According to DFT (LDA), the (100) surface of AlBP2 [Pmn21] (15.5 Å film) (remark: doubtful: it includes the strain energy of another functional's geometry) has a surface formation energy of 0.6 J/m^2. At the r²SCAN+rVV10 level, the SrTcO3(110) surface [C2/m] (10.4 Å thick) shows a surface formation energy of 1.0 J/m^2. According to hybrid DFT (HSE06), the (110) surface of La2Ni [C2/m] (7.0 Å film) (remark: doubtful: it includes the strain energy of another functional's geometry) has a surface formation energy of 0.8 J/m^2. According to hybrid DFT (HSE06), the Ca3Mg4Y2(0001) surface [P-3m1] (10.2 Å thick) (remark: doubtful: it includes the strain energy of another functional's geometry) has a surface formation energy of 0.5 J/m^2.